Calculated properties

We ran PBE on Cd substituting for In (site 3 of 5) in La3In8Pb (space group Pmmm) (12.5% Cd) (remark: doubtful) and found that its density of states within about 0.4 eV of the Fermi energy is 0.485 states/eV per atom.
We ran PBE on In$_{2}$GaAl$_{2}$Sb$_{5}$ (space group Imm2, no. 44) and found that its polycrystalline shear modulus in the Voigt-Reuss-Hill approximation is 24.52 GPa, its Young's modulus E in the Hill approximation is 61.67 GPa, its ν (Hill average) is 0.257, its H$_{V}$ (empirical estimate) is 3.703 GPa, its polycrystalline longitudinal elastic wave velocity v$_{l}$ is 3.910 km s⁻¹ and its polycrystalline shear wave velocity is 2.235 km s⁻¹.
When a v$_{\mathrm{Ge}}^{×}$ center (site 2 of 2) in α-Ge$_{3}$N$_{4}$ (28 atoms per supercell) is calculated with r2SCAN, the net spin magnetization integrated over the cell is 4 μB and the largest on-site spin moment is 0.692 μB.
We ran LAK on the (11$\bar{2}$0) face of Pb$_{2}$SeTe (space group R$\bar{3}$m, no. 166) (6.7 Å slab) (remark: doubtful: it includes the strain energy of another functional's geometry) and found that its surface energy per unit area is 0.45 J/m2.
When the (0001) face of geikielite (MgTiO$_{3}$) (4.6 Å slab) is calculated with PBEsol, the surface energy per unit area is 1.16 J/m2.
When MgZn$_{5}$S$_{3}$Te$_{3}$ (space group P31m, no. 157) is calculated with vdW-DF-C09, the electron effective mass is 0.13 m0.
We ran PBEsol on the (100) face of Mg$_{2}$SnSiN$_{4}$ (space group I$\bar{4}$, no. 82) (4.7 Å slab) and found that its ionization potential is 4.44 eV.
When Sc2InGaAl4O12 (space group P1) is calculated with MACE-MPA-0 (machine-learned potential), the polycrystalline shear modulus in the Voigt-Reuss-Hill approximation is 75.45 GPa, the Young's modulus E in the Hill approximation is 194.8 GPa, the Γ-point frequency of the computational cell's topmost phonon branch is 743.6 cm⁻¹, the energy of mixing ΔE$_{mix}$ (reference states: ScGaAl$_{2}$O$_{6}$ and ScInAl$_{2}$O$_{6}$, both in space group Cm) is 0.917 meV per atom, the ν (Hill average) is 0.291 and the polycrystalline longitudinal elastic wave velocity v$_{l}$ is 7.830 km s⁻¹.
When Al$_{2}$SeS (space group P$\bar{3}$m1, no. 164) is calculated with PBEsol+D3, the atomic volume is 22.5 A^3/atom.
When a Te$_{\mathrm{i}}^{×}$ center in TaMoSe$_{2}$Te$_{2}$ (space group P$\bar{6}$m2, no. 187) (24 atoms per supercell) is calculated with rev-vdW-DF2 (remark: doubtful: the result may have an error that comes from the set-up or the analysis), the maximum displacement of a host atom from its unrelaxed position is 1.211 Å.
When the (001) face of Na (space group Pm$\bar{3}$n, no. 223) (10.8 Å slab) is calculated with PW91 (remark: doubtful: it includes the strain energy of another functional's geometry), the surface energy per unit area is 0.22 J/m2. As measured, Na (bcc, Im-3m) has a mean surface energy of 0.273 J/m² (polycrystal, ultrasonic measurement).
When the (110) face of TiMoRe$_{2}$ (space group Fm$\bar{3}$m, no. 225) (11.0 Å slab) is calculated with PET-OMat-S (machine-learned potential), the surface energy per unit area is 2.92 J/m2.
When BaGe$_{2}$ (space group Fddd, no. 70) is calculated with PBEsol, the cell length a is 6.689 Å, the unit-cell parameter b is 6.689 Å, the c lattice constant is 14.65 Å, the density is 5.728 g/cc, the mean nearest-neighbour distance is 2.766 Å and the average distance from Ge to its 3 nearest neighbors is 2.588 Å. In the lab, BaGe2 (orthorhombic BaSi2 type, Pnma) shows a density of 5.14 g/cm³.
When a v$_{\mathrm{Cs}}^{×}$ center (site 2 of 2) in Cs$_{3}$P$_{2}$Cl$_{9}$ (space group P$\bar{3}$m1, no. 164) (28-atom cell, μ$_{i}$ = μ$_{i}$(pure element)) is calculated with LDA (remark: doubtful: it includes the strain energy of another functional's geometry), the formation energy is 4.57 eV.
We ran PBE on Hf$_{2}$N$_{2}$S (space group P6$_{3}$/mmc, no. 194) (remark: without LO-TO splitting) and found that its top zone-centre optical mode is 620 cm⁻¹.
We ran PBEsol on the (10$\bar{1}$0) face of TaSiC$_{2}$ (space group P6$_{3}$mc, no. 186) (5.5 Å slab) and found that its calculated lowest direct bandgap is 0.284 eV.